Computed values

| crystal | symmetry | method | lowest optical phonon at the zone centre (negative if imaginary) [cm⁻¹] |
|---|---|---|---|
| Mg4PtPdGe2 | P-6m2 | PET-OMat-S (machine-learned potential) | 65.75 |
| MnFe3Al4 | P4/mmm | LDA | 138.2 |
| AgCu2AsSO3 | Cm | MACE-MPA-0 (machine-learned potential) | 31.20 |
| Ag2PdAuSn2 | P4/nmm | PET-OMat-S (machine-learned potential) | 16.19 |
| BaRuGa₆ | No. 123 | SevenNet-0 (machine-learned potential) | 46.65 |
| Y₃Ru₂Au | No. 123 | PBEsol | 58.13 |
| YInPt₂O₇ | No. 74 | PBEsol | 86.93 |
| Cs₂WI₆ | No. 225 | PET-OMat-S (machine-learned potential) | 15.86 |